Formula  Space group  System  Functional  Remark  Cleavage energy E_cl [J/m²]
HfZr3S8  P2/m  nanosheet, layer number N = 1  MACE-MPA-0+D3(BJ) (machine-learned potential)  -  0.42
AcSbOSe2  P4/nmm  nanosheet, 2 layers thick  rVV10  -  0.59
PtTeSe4  P-1  sheet, 1 layer  rVV10  -  0.45
Ti2SbTe2  R-3m  nanosheet, 3 layers thick  r2SCAN+D3(BJ)  -  0.50
USeO5  P21/m  nanosheet, 2 layers thick  rVV10  -  0.55
Sn2Se3  R-3m  nanosheet, layer number N = 1  PBEsol+D3(BJ)  -  0.68
Zr3TaTe8  R-3m  sheet, 2 layers  rVV10  -  0.41
TiBi  P4/nmm  nanosheet, 2 layers thick  r2SCAN+D3(BJ)  -  0.57
CrPO5  P4/n  nanosheet, 2 layers thick  rVV10  -  0.45
CaThBr6  Pmma  nanosheet, 2 layers thick  r2SCAN+D3(BJ)  doubtful: a label or description may not fit the structure that was computed  0.24
NaH3O2  Pbca  nanosheet, 2 layers thick  r2SCAN+D3(BJ)  -  0.42
CoRe2O8  P-3m1  sheet, 2 layers  r2SCAN+rVV10  -  0.48